First-principles data

Calculations on butyltrihydroxysilane adsorbed on amorphous SiO2 surface bearing 4.1 OH groups per nm² (1.45 nm² of surface per supercell) with r2SCAN+rVV10 (remark: one patch of a glass that a learned potential made; the slab has a lower form) yield a d(O_ads–H_surf), shortest of 1.68 Å, a d(H_ads–O_surf), shortest of 1.81 Å and a net Bader charge on the adsorbed molecule of 0.05 e.